With DD-RSH-CAM, we obtain for boron replacing magnesium in MgZnSe₂ (space group P4̄m2) (chemically ordered alloy) (remark: this method missed its lab check) a charge-state transition level (1−/1+) referenced to the VBM of 3.49 eV and a charge-state transition level (1−/1+) under the CBM of 0.26 eV.
With HISS, we obtain for C on Si's site next to Ti on Si's site in beta-Si3N4 (space group P63/m) (net spin 1 μB at charge -1 and 0 μB at charge -2, in a metastable form at charge -1) (remark: the spin is unsure; this method missed its lab check) a charge-state transition level (2−/1−) referenced to the VBM of 4.78 eV and a charge-state transition level (2−/1−) under the CBM of 1.85 eV.
Calculations on palladium replacing zirconium in monoclinic zirconium(IV) oxide (total magnetization (μB): 1 for q = -3, 0 for q = -4) with DD-r²SCAN (remark: it has rearranged away from the named sites) yield a charge-state transition level (4−/3−) referenced to the VBM of 5.11 eV and a charge-state transition level (4−/3−) under the CBM of 0.90 eV.
Calculations on antimony replacing gallium in 3C-gallium monophosphide (total magnetization (μB): 1 for q = +1, 0 for q = 0) with HSE06 yield a charge-state transition level (0/1+) referenced to the VBM of 1.39 eV and a charge-state transition level (0/1+) under the CBM of 0.87 eV.
Calculations on interstitial Rh in amorphous Y₂Si₂O₇ (ground-state site in each structural model, averaged over models) with r²SCAN+rVV10 on r²SCAN geometries (remark: not checked against measurements; a learned potential made the glass) yield a charge-state transition level (2+/3+) referenced to the VBM of 0.89 eV, a charge-state transition level (1+/2+) referenced to the VBM of 1.89 eV and a charge-state transition level (1−/1+) referenced to the VBM of 2.84 eV.
Calculations on B on Nb's site in ferroelectric LiNbO3 (space group R3c) with DD-RSH-CAM yield a charge-state transition level (2−/3+) referenced to the VBM of 2.74 eV and a charge-state transition level (2−/3+) under the CBM of 3.46 eV.
With HSE06, we obtain for a single aluminum atom adsorbed on a suspended GaTe monolayer (remark: the same atoms are lower as another defect; such values missed their lab check) a charge-state transition level (0/1+) referenced to the VBM of 1.63 eV, a charge-state transition level (0/1+) under the CBM of 0.54 eV and a (+1/0) charge transition level relative to the vacuum level of -4.10 eV.
With HSE06 + a hydrogenic model with r²SCAN's band mass, we obtain for gadolinium replacing zinc in MgZn₃Se₄ (space group P4̄3m) (chemically ordered alloy) (remark: the host's gap may be too narrow; this method missed its lab check; 4f levels left out) a charge-state transition level (0/1+) referenced to the VBM of 2.61 eV and a charge-state transition level (0/1+) under the CBM of 0.03 eV.
With r2SCAN, we obtain for vanadium replacing aluminum in corundum (aluminum(III) oxide) (total magnetization (μB): 0 for q = +2, 1 for q = +1) (remark: this method missed its lab check) a charge-state transition level (1+/2+) referenced to the VBM of 1.12 eV and a charge-state transition level (1+/2+) under the CBM of 6.03 eV.
With r2SCAN, we obtain for fluorine at an interstitial site next to tin replacing silicon in α-quartz silicon(IV) oxide (ground-state configuration in each charge state) (remark: not checked against measurements) a charge-state transition level (1−/0) referenced to the VBM of 0.92 eV, a pressure coefficient of the (0/-1) charge transition level with respect to the valence band edge of 38 meV/GPa and a rate of change with pressure of EC − ET for the (0/-1) level of 55 meV/GPa.
With DD-RSH-CAM, we obtain for Ir on Al's site in InAlP2 (space group P-4m2) (remark: spin-orbit coupling matters here, and is left out; less sure for a partly filled d or f shell; a lower state may be missing) a charge-state transition level (0/1+) referenced to the VBM of 0.66 eV, a charge-state transition level (0/1+) under the CBM of 1.72 eV, a charge-state transition level (1−/0) referenced to the VBM of 1.32 eV and a charge-state transition level (1−/0) under the CBM of 1.05 eV.
With r2SCAN, we obtain for Al on Si's site next to interstitial C in diamond cubic Si (space group Fd-3m) (net spin 0 μB at charge +1 and 1 μB at charge 0, in a metastable form at charge +1) (remark: the same atoms are lower as another defect; one charge would lose its carrier to a band; this method missed its lab check) a charge-state transition level (0/1+) referenced to the VBM of -0.20 eV and a charge-state transition level (0/1+) under the CBM of 0.98 eV.
With DD-r²SCAN, we obtain for O on As's site next to Si on Ga's site in zinc-blende GaAs (space group F-43m) (in its lowest form at each charge) a charge-state transition level (0/2+) referenced to the VBM of 0.55 eV, a pressure coefficient of the (+2/0) charge transition level with respect to the valence band edge of -61 meV/GPa and a rate of change with pressure of EC − ET for the (+2/0) level of 174 meV/GPa.
With DD-RSH-CAM, we obtain for phosphorus at an interstitial site in stibnite (diantimony trisulfide) (remark: a lower state may be missing; this method missed its lab check) a charge-state transition level (1+/3+) referenced to the VBM of 0.98 eV, a charge-state transition level (1+/3+) under the CBM of 0.83 eV, a charge-state transition level (1−/1+) referenced to the VBM of 1.11 eV and a charge-state transition level (1−/1+) under the CBM of 0.70 eV.
Calculations on niobium replacing gallium in GaAl₇N₈ (space group Cm) (chemically ordered alloy) with HSE06 (remark: less sure for a partly filled d or f shell; the host's gap may be too narrow) yield a charge-state transition level (1+/2+) referenced to the VBM of 2.71 eV, a charge-state transition level (1+/2+) under the CBM of 2.51 eV, a charge-state transition level (0/1+) referenced to the VBM of 3.50 eV, a charge-state transition level (0/1+) under the CBM of 1.73 eV, a charge-state transition level (1−/0) referenced to the VBM of 5.02 eV and a charge-state transition level (1−/0) under the CBM of 0.21 eV.
Calculations on lanthanum replacing zinc in MgZnO₂ (space group Pmc2₁) (chemically ordered alloy) with HSE06 + a hydrogenic model with r²SCAN's band mass (remark: less sure for a partly filled d or f shell; the host's gap may be too narrow; this method missed its lab check) yield a charge-state transition level (0/1+) referenced to the VBM of 3.78 eV and a charge-state transition level (0/1+) under the CBM of 0.08 eV.
Calculations on interstitial Cd in amorphous Si₃N₄ (ground-state site in each structural model, averaged over models) with r²SCAN+rVV10 on r²SCAN geometries (remark: not checked against measurements; a learned potential made the glass; the guest binds to a flaw of the glass in some cells) yield a charge-state transition level (0/2+) referenced to the VBM of 1.29 eV.
Calculations on Cd on Ga's site next to a vacancy of Ga in wurtzite GaN (space group P63mc) (net spin 3 μB at charge -1 and 2 μB at charge -2) with DD-r²SCAN (remark: the spin is unsure; the pair isn't bound at some charges) yield a charge-state transition level (2−/1−) referenced to the VBM of 2.00 eV and a charge-state transition level (2−/1−) under the CBM of 1.69 eV.
Calculations on Ag on Cd's site in Mg3CdTe4 (space group P-43m) (an ordered alloy) with HSE06 (remark: spin-orbit coupling matters here, and is left out; less sure for a partly filled d or f shell; the host's gap may be too narrow) yield a charge-state transition level (1−/0) referenced to the VBM of 0.53 eV and a charge-state transition level (1−/0) under the CBM of 2.23 eV.
Calculations on fluorine replacing antimony in Al₈SbAs₇ (space group F4̄3m) (chemically ordered alloy) with r²SCAN with HSE06 band edges yield a charge-state transition level (0/2+) referenced to the VBM of 0.65 eV and a charge-state transition level (0/2+) under the CBM of 1.00 eV.
Calculations on fluorine replacing oxygen next to aluminum replacing silicon in hafnon (hafnium(IV) silicate) (ground-state configuration in each charge state) with HSEsol (remark: not checked against measurements) yield a charge-state transition level (0/1+) referenced to the VBM of 0.15 eV, a pressure coefficient of the (+1/0) charge transition level with respect to the valence band edge of -4 meV/GPa and a rate of change with pressure of EC − ET for the (+1/0) level of 27 meV/GPa.
With HSE06, we obtain for cobalt replacing tin in cassiterite (tin(IV) oxide) (net magnetization 3 μB (q = 0), 4 μB (q = -1), metastable geometry for q = 0) (remark: a lower electronic state was found) a charge-state transition level (1−/0) referenced to the VBM of 0.82 eV and a charge-state transition level (1−/0) under the CBM of 2.04 eV.
Calculations on rhodium replacing zirconium in hafnium zirconate (space group P2₁) (chemically ordered alloy) with r²SCAN with HSE06 band edges (remark: less sure for a partly filled d or f shell; the host's gap may be too narrow) yield a charge-state transition level (1+/2+) referenced to the VBM of 0.80 eV, a charge-state transition level (1+/2+) under the CBM of 4.91 eV, a charge-state transition level (0/1+) referenced to the VBM of 1.34 eV, a charge-state transition level (0/1+) under the CBM of 4.37 eV, a charge-state transition level (1−/0) referenced to the VBM of 2.08 eV and a charge-state transition level (1−/0) under the CBM of 3.63 eV.
With HSE06, we obtain for gadolinium replacing niobium in ζ-diniobium pentoxide (remark: the host's gap is unsure; 4f levels left out) a charge-state transition level (2−/0) referenced to the VBM of 1.33 eV and a charge-state transition level (2−/0) under the CBM of 2.75 eV.
With r2SCAN, we obtain for hydrogen at an interstitial site next to a missing hafnium atom in m-hafnium(IV) oxide (net magnetization 0 μB (q = +1), 1 μB (q = 0), metastable geometry for q = 0) (remark: this method missed its lab check) a charge-state transition level (0/1+) referenced to the VBM of 0.79 eV and a charge-state transition level (0/1+) under the CBM of 3.80 eV.
With r²SCAN with HSE06 band edges, we obtain for niobium replacing boron in cubic boron monoarsenide (space group F4̄3m) (remark: less sure for a partly filled d or f shell; a charge may not be stable) a charge-state transition level (1+/2+) referenced to the VBM of 0.06 eV, a charge-state transition level (1+/2+) under the CBM of 1.76 eV, a charge-state transition level (2−/1−) referenced to the VBM of 1.79 eV and a charge-state transition level (2−/1−) under the CBM of 0.04 eV.
Calculations on tantalum replacing zinc in dizinc stannate (space group P4₁22) (Wyckoff 4a site, 6-fold coordinated by O, mean neighbour distance 2.13 Å) with HSE06 (remark: a lower state may be missing; spin-orbit coupling matters here, and is left out; less sure for a partly filled d or f shell; the host's gap may be too narrow) yield a charge-state transition level (2+/3+) referenced to the VBM of 3.10 eV and a charge-state transition level (2+/3+) under the CBM of 0.21 eV.
Calculations on a native carbon interstitial next to a substitutional tin impurity in diamond (carbon) (ground-state configuration in each charge state) with HSE06 (remark: depends on the cell's size; the spin is unsure) yield a charge-state transition level (0/1+) referenced to the VBM of 1.13 eV, a pressure coefficient of the (+1/0) charge transition level with respect to the valence band edge of 3 meV/GPa and a rate of change with pressure of EC − ET for the (+1/0) level of 2 meV/GPa.
Calculations on P on Ge's site next to Sb on Ge's site in diamond-cubic Ge (space group Fd-3m) (in its lowest form at each charge) with HSE06 (remark: the pair may not be bound) yield a charge-state transition level (0/2+) referenced to the VBM of 0.39 eV, a pressure coefficient of the (+2/0) charge transition level with respect to the valence band edge of -7 meV/GPa and a rate of change with pressure of EC − ET for the (+2/0) level of 58 meV/GPa.
With HSE06, we obtain for gold replacing titanium in lead zirconate titanate 50/50 (space group R3m) (remark: spin-orbit coupling matters here, and is left out; less sure for a partly filled d or f shell; the host's gap is unsure) a charge-state transition level (1−/1+) referenced to the VBM of 1.30 eV, a charge-state transition level (1−/1+) under the CBM of 2.62 eV, a charge-state transition level (3−/1−) referenced to the VBM of 1.46 eV and a charge-state transition level (3−/1−) under the CBM of 2.46 eV.
With DD-RSH-CAM, we obtain for calcium replacing germanium in tetragonal germanium(IV) oxide (remark: the host's gap may be too wide) a charge-state transition level (1−/0) referenced to the VBM of 1.70 eV, a charge-state transition level (1−/0) under the CBM of 3.49 eV, a charge-state transition level (2−/1−) referenced to the VBM of 2.07 eV and a charge-state transition level (2−/1−) under the CBM of 3.13 eV.
With r2SCAN, we obtain for gallium replacing aluminum next to carbon replacing nitrogen in wurtzite aluminium nitride (ground-state configuration in each charge state) (remark: not checked against measurements) a charge-state transition level (0/1+) referenced to the VBM of 0.26 eV, a pressure coefficient of the (+1/0) charge transition level with respect to the valence band edge of -4 meV/GPa and a rate of change with pressure of EC − ET for the (+1/0) level of 46 meV/GPa.